Computed values

Within LAK on r2SCAN geometries, an In atom (bonded to 5 O; 2.90 Å from the defect) at interstitial H (charge -1; as H on metal; nearest metals Ga at 1.6 Å, Zn at 1.7 Å, In at 2.9 Å, Zn at 3.0 Å and Zn at 3.5 Å) in InGaZnO4 (amorphous) (remark: such values missed their lab check, which had only other elements; a learned potential made the glass; usually not the lowest form at this charge; includes a lasting rearrangement of the glass) is found to have a ¹¹⁵In C_Q of 150 MHz.
Within B3LYP-D4/C-PCM, the intermediate in the aqueous cleavage of the B-O bond of [B(OH)3-OSiH3]⁻ (a cluster model of borosilicate glass) by OH⁻ (3 further explicit waters, etchant at 1 mol/L, dissociative path; at this point: with the bond broken and nothing in its place) (remark: continuum solvation is poor at so high a charge) is found to have a B–O_LG distance (LG: leaving group) of 3.479 Å.